Simulation summary

At the r2SCAN+U level, Fe2Zn3O7 (Cmc21) shows a mean atoms-in-molecules (AIM) charge on Zn of 1.37 e, a mean atoms-in-molecules (AIM) charge on Fe of 1.96 e and a mean atoms-in-molecules (AIM) charge on O of -1.15 e.
At the DFT (r2SCAN) level, Pt9Mn2W (P4/mmm) shows a mean atoms-in-molecules (AIM) charge on W of 1.45 e, a mean atoms-in-molecules (AIM) charge on Mn of 1.11 e and a mean atoms-in-molecules (AIM) charge on Pt of -0.41 e.
At the r2SCAN+rVV10 level, AuPdBr4 (P-1) shows a mean atoms-in-molecules (AIM) charge on Pd of 0.48 e, a mean atoms-in-molecules (AIM) charge on Au of 0.45 e and a mean atoms-in-molecules (AIM) charge on Br of -0.23 e.
At the DFT (r2SCAN) level, AgY3 (Immm) shows a mean atoms-in-molecules (AIM) charge on Ag of -2.17 e.
According to r2SCAN+rVV10, NbTeSe4 (C2/c) has a mean atoms-in-molecules (AIM) charge on Nb of 1.62 e, a mean atoms-in-molecules (AIM) charge on Te of 0.09 e and a mean atoms-in-molecules (AIM) charge on Se of -0.43 e.
At the DFT (r2SCAN) level, Ni5Fe7 (Cmmm) shows a mean atoms-in-molecules (AIM) charge on Fe of 0.21 e and a mean atoms-in-molecules (AIM) charge on Ni of -0.30 e.
According to DFT (r2SCAN), FeMoAs (Pnma) has a mean atoms-in-molecules (AIM) charge on Mo of 0.66 e, a mean atoms-in-molecules (AIM) charge on Fe of 0.14 e and a mean atoms-in-molecules (AIM) charge on As of -0.80 e.
At the r2SCAN+rVV10 level, Y2CaTe3 (Immm) shows a mean atoms-in-molecules (AIM) charge on Ca of 1.40 e, a mean atoms-in-molecules (AIM) charge on Y of 1.66 e and a mean atoms-in-molecules (AIM) charge on Te of -1.57 e.
At the r2SCAN+rVV10 level, RbK2NaCl4 (Cmcm) shows a mean atoms-in-molecules (AIM) charge on Rb of 0.87 e, a mean atoms-in-molecules (AIM) charge on K of 0.85 e, a mean atoms-in-molecules (AIM) charge on Na of 0.86 e and a mean atoms-in-molecules (AIM) charge on Cl of -0.86 e.
According to DFT (r2SCAN), Zn2Ag9Mg (P4/mmm) has a mean atoms-in-molecules (AIM) charge on Mg of 1.57 e, a mean atoms-in-molecules (AIM) charge on Ag of -0.24 e and a mean atoms-in-molecules (AIM) charge on Zn of 0.32 e.
According to DFT (r2SCAN), Zn2Au2Mg3 (Cmmm) has a mean atoms-in-molecules (AIM) charge on Mg of 1.58 e, a mean atoms-in-molecules (AIM) charge on Au of -1.70 e and a mean atoms-in-molecules (AIM) charge on Zn of -0.67 e.
At the DFT (r2SCAN) level, ScMg2PN4 (Pmn21) shows a mean atoms-in-molecules (AIM) charge on Mg of 1.70 e, a mean atoms-in-molecules (AIM) charge on Sc of 1.92 e, a mean atoms-in-molecules (AIM) charge on P of 3.52 e and a mean atoms-in-molecules (AIM) charge on N of -2.21 e.
According to DFT (r2SCAN), PdNi3TiZrHfAs4 (Pm) has a mean atoms-in-molecules (AIM) charge on Hf of 1.65 e, a mean atoms-in-molecules (AIM) charge on Zr of 1.68 e, a mean atoms-in-molecules (AIM) charge on Ti of 1.43 e, a mean atoms-in-molecules (AIM) charge on Ni of -0.21 e, a mean atoms-in-molecules (AIM) charge on Pd of -0.46 e and a mean atoms-in-molecules (AIM) charge on As of -0.92 e.
At the DFT (r2SCAN) level, Co2Sc5 (C2/c) shows a mean atoms-in-molecules (AIM) charge on Sc of 1.17 e and a mean atoms-in-molecules (AIM) charge on Co of -2.94 e.
According to DFT (r2SCAN), Zn6Pt3Sr2 (P-62m) has a mean atoms-in-molecules (AIM) charge on Sr of 1.41 e, a mean atoms-in-molecules (AIM) charge on Pt of -1.32 e and a mean atoms-in-molecules (AIM) charge on Zn of 0.19 e.
At the DFT (r2SCAN) level, IrHf3N (Cmcm) shows a mean atoms-in-molecules (AIM) charge on Hf of 1.54 e, a mean atoms-in-molecules (AIM) charge on Ir of -2.64 e and a mean atoms-in-molecules (AIM) charge on N of -1.98 e.
According to DFT (r2SCAN), Ag7Se3S (Cm) has a mean atoms-in-molecules (AIM) charge on Ag of 0.33 e, a mean atoms-in-molecules (AIM) charge on Se of -0.56 e and a mean atoms-in-molecules (AIM) charge on S of -0.64 e.
According to DFT (r2SCAN), BaSrAgZn (Amm2) has a mean atoms-in-molecules (AIM) charge on Ba of 1.04 e, a mean atoms-in-molecules (AIM) charge on Sr of 1.23 e, a mean atoms-in-molecules (AIM) charge on Ag of -1.33 e and a mean atoms-in-molecules (AIM) charge on Zn of -0.94 e.
At the DFT (r2SCAN) level, Sc4NTe3 (Cmmm) shows a mean atoms-in-molecules (AIM) charge on Sc of 1.54 e, a mean atoms-in-molecules (AIM) charge on N of -2.11 e and a mean atoms-in-molecules (AIM) charge on Te of -1.35 e.
According to DFT (r2SCAN), Co4YLaP4 (P4/mmm) has a mean atoms-in-molecules (AIM) charge on La of 1.56 e, a mean atoms-in-molecules (AIM) charge on Y of 1.73 e, a mean atoms-in-molecules (AIM) charge on Co of 0.04 e and a mean atoms-in-molecules (AIM) charge on P of -0.86 e.
At the DFT (r2SCAN) level, AlZn16Ca2 (R3m) shows a mean atoms-in-molecules (AIM) charge on Ca of 1.35 e, a mean atoms-in-molecules (AIM) charge on Zn of -0.20 e and a mean atoms-in-molecules (AIM) charge on Al of 0.54 e.
At the DFT (r2SCAN) level, CoY2S (Cmcm) shows a mean atoms-in-molecules (AIM) charge on Y of 1.60 e, a mean atoms-in-molecules (AIM) charge on Co of -1.46 e and a mean atoms-in-molecules (AIM) charge on S of -1.73 e.
At the DFT (r2SCAN) level, Fe13La3B2 (P6/mmm) shows a mean atoms-in-molecules (AIM) charge on La of 1.32 e, a mean atoms-in-molecules (AIM) charge on Fe of -0.17 e and a mean atoms-in-molecules (AIM) charge on B of -0.89 e.
At the r2SCAN+rVV10 level, BiGa (C2/m) shows a mean atoms-in-molecules (AIM) charge on Ga of 0.03 e and a mean atoms-in-molecules (AIM) charge on Bi of -0.03 e.